According to PBEsol, the (001) surface of CsO4Br in I41/amd (18.5 Å film) has a surface energy γ of 0.08 J/m². At the r2SCAN level, the Zn_Ga defect (site 1 of 2) in monoclinic InGa3Al2As6 in C2 (1 in 12) (remark: doubtful) shows a substitution energy E_sub of 0.77 eV. At the optB88-vdW level, a neutral Sc vacancy in ScSe in P63/mmc (32-atom cell, Sc-rich) (remark: doubtful: it includes the strain energy of another functional's geometry) shows an E_form of 0.87 eV. At the r2SCAN level, the Ni_Rh defect in CsCl-type RhIn in Pm-3m (12.5% Ni) shows a density of electronic states g(E) within roughly 0.4 eV on either side of the Fermi level of 0.508 states/eV per atom. According to PBEsol, monoclinic Ba2Sr8Mg(001) surface in C2/m (8.7 Å film) has a density of electronic states g(E) within roughly 0.2 eV on either side of the Fermi level of 1.603 states/eV per atom. According to rev-vdW-DF2, tetragonal Ru2Rh3CoAl6 in I4/mmm (remark: doubtful) has a density of electronic states g(E) within roughly 0.4 eV on either side of the Fermi level of 0.292 states/eV per atom. According to r2SCAN, a neutral K vacancy (next to 6 I) in K5AuI4 in I4/mmm (30-atom cell) has an average displacement of first-nearest-neighbor atoms away from the defect site of 0.048 Å and a maximum change in position of a host atom of 0.134 Å. According to r2SCAN+D3(BJ), the S_Se defect (site 1 of 8) in trigonal Ta2WMoSe8 in P3m1 (1 in 24) has a density of electronic states g(E) within roughly 0.4 eV on either side of the Fermi level of 0.339 states/eV per atom. At the r2SCAN level, the Rh_Si defect (site 3 of 3) in open-framework Si (Si24) (1 in 36) shows a substitution energy E_sub of 0.84 eV. According to LDA, delta-YH2 in Fm-3m has a density of electronic states g(E) within roughly 0.4 eV on either side of the Fermi level of 0.211 states/eV per atom. According to WC, tetragonal Ti2MoMn3(110) surface in P4/mmm (8.3 Å film) has a work function φ of 4.27 eV. At the r2SCAN level, tetragonal Sc3In2Al in P4/mmm shows a unit-cell edge length a of 3.182 Å and a unit-cell parameter c of 12.62 Å.